DFT results

With PBEsol, we obtain for the band of the bend of SiH bonded to three Si (6 modes per cell) at the reacting site after the step SiHCl3(g) → SiHCl2* + Cl* (at two bonded surface atoms (bare Si and bare Si)) on Si(110) covered with hydrogen except at the reacting site (simulation cell of 1.3 nm²) (remark: not checked against measurements; the product may have lower forms; rough, from few k-points) an absolute IR intensity A per cell (E ∥ surface, both directions summed) of 1400 km/mol.
With rev-vdW-DF2, we obtain for the band of the C-H stretch of CH3 bonded to N (the lower in wavenumber of 2 such; one mode per cell) at the reacting site after the step N-H* + Hf(NEtMe)4 → N-Hf(NEtMe)3* + HNEtMe on (101) surface of α-cristobalite SiO$_2$ with 4.9 NH$_2$ groups per nm² (simulation cell of 1.6 nm²) (remark: not checked against measurements; one of several forms of this termination; the product may have lower forms) an integrated IR absorption intensity per cell, polarised along the surface normal of 79 km/mol.
With rev-vdW-DF2, we obtain for the band of the antisymmetric C-H stretch of CH2 bonded to C and N (2 modes per cell) at the reacting site after the step O-H* + Hf(NEtMe)4 → O-Hf(NEtMe)3* + HNEtMe on Ge(100)-(2×1) with coadsorbed OH and H (one pair per dimer, all OH along one edge of the dimer row) (simulation cell of 1.3 nm²) (remark: not checked against measurements; the product may have lower forms) an integrated IR absorption intensity per cell, polarised along the surface normal of 34 km/mol.
Calculations on the band of the twist of NH2 bonded to two Si (mixed with the Mo-N stretch of N bonded to Mo and Si; one mode per cell) at the reacting site before the step N-MoCl4* + NH3 → N-MoCl3(NH2)* + HCl (earlier: MoCl5 binds at N-H and loses Cl as HCl; one surface proton had also moved) on β-Si$_3$N$_4$(0001) surface terminated with 6.0 NH$_2$ and 6.0 NH per nm² (simulation cell of 1.5 nm²) with r²SCAN+rVV10 (remark: not checked against measurements) yield an integrated IR absorption intensity per cell, polarised along the surface normal of 59 km/mol.